## LuSc3C2F4 in Cm
GGA-PBEsol results
remark: doubtful
ε(0): 26.6

## KCa2BiO5 in Immm
GGA-PBEsol results
ε(0): 26.2

## Mg2Al3GaO8 in R-3m
SG4 results
ε(0): 8.7

## SrCaZn2Cl8 in I-4
GGA-PBEsol results
ε(0): 9.4

## CaCdC4N4S4 in C2
GGA-PBEsol results
ε(0): 6.3

## CaZnCl4 in I4_1/a
GGA-PBEsol results
ε(0): 9.7

## HfGeO4 in P21212
GGA-PBEsol results
ε(0): 19.8

## RbHgTlCl6 in P312
GGA-PBEsol results
ε(0): 9.2

## Li4Ta7Nb5O32 in P1
r²SCAN results
ε(0): 30.4

## YAlNb2O8 in C2
GGA-PBEsol results
ε(0): 30.9

## Li8Te3S in Pm-3m
GGA-PBEsol results
ε(0): 8.6

## AlVO4 in Cmcm
GGA-PBEsol results
ε(0): 9.3